Simulation summary

crystal	case	theory	remark	¹⁷O quadrupolar coupling constant C_Q [MHz]
low-density amorphous InGaZnO4 (5.53 g/cm³)	O atom (bonded to 1 In and 2 Ga; 3.75 Å from the defect) at an O vacancy (charge +2; the missing O was bonded to 2 In, 1 Ga and 1 Zn; nearest metals Ga at 2.0 Å, Zn at 2.0 Å, In at 2.2 Å, In at 2.7 Å and In at 2.8 Å)	LAK on r2SCAN geometries	such values missed their lab check; a learned potential made the glass	4.21